First-principles data

Formula, Functional, Remark, Result
ZnS1−xTex (x = 0.25)–Hg0.5625Zn0.4375S0.9375Te0.0625 heterointerface (substrate: GaAs(001)), HSE06 + spin-orbit coupling, -, conduction band offset E_c(Hg0.5625Zn0.4375S0.9375Te0.0625) − E_c(ZnS0.75Te0.25) -1.267 eV; valence band offset E_v(ZnS0.75Te0.25) − E_v(Hg0.5625Zn0.4375S0.9375Te0.0625) 0.265 eV; computed E_g(ZnS0.75Te0.25) 2.212 eV; computed E_g(Hg0.5625Zn0.4375S0.9375Te0.0625) 1.211 eV
TiC on β-Ga2O3(100), DFT (r2SCAN), -, energy per unit interface area -1.73 J m-2
P41212 SiO2(100) on Pm-3m NiAl(110), r2SCAN+rVV10, an idealized interface; this method failed its lab check, inverse interface capacitance 1/C_i (ions frozen) -1.0 m²/F; EOT adder in the frozen-ion approximation -0.4 Å
MoSTe/ZrS2 van der Waals heterostructure, r2SCAN+rVV10 with HSE06 band edges, "unreliable, as it has next to no gap; this method failed a lab check: barrier for holes", valence band offset E_v(ZrS2) − E_v(MoSTe) -1.743 eV